Calculated properties

When a neutral gold vacancy defect (next to 6 Ag, 3 Au and 3 Sn) in Au3Ag4Sn2 (space group C2/m, #12) (calculated in a cell of 36 atoms) is calculated with PBEsol, the density of states within about 0.4 eV of the Fermi level is 0.312 states/eV per atom.
When the (010) surface of YGe2NbO6 (space group Amm2) (6.2 Å film) is calculated with r²SCAN, the surface energy is 0.64 J/m².
We ran PBEsol on antimony substituting for selenium (site 4 of 6) in CaAsSe3 (space group P1, #1) (1 in every 18 substituted) and found that its substitution energy is 1.12 eV.
We ran rev-vdW-DF2 on a neutral palladium vacancy defect (8-fold site) in Pd3AgCu2 (space group P4/mmm, #123) (calculated in a cell of 24 atoms) (remark: doubtful) and found that its density of states within about 0.4 eV of the Fermi level is 0.939 states/eV per atom.
We ran r²SCAN on iridium on a lattice site in Pt (1 in every 27 substituted) and found that its substitution energy is 0.35 eV.
We ran PBEsol on BaSrAg8Zn2 (space group P-6m2, #187) and found that its computed band gap is 0.00 eV.
We ran r²SCAN on K2AgVCl6 (10-10) (space group P-3m1, #164) (17.8 Å thick) and found that its largest spin moment on one atom is 1.834 μB.
We ran r²SCAN on chromium substituting for vanadium in Zr2VAuN (space group P4/mmm, #123) (with 25% chromium) (remark: doubtful: the cells may be in different spin or electronic states, so their differences needn't come from the stated change) and found that its mean distance from the doped site to its 2 nearest neighbours is 1.975 Å.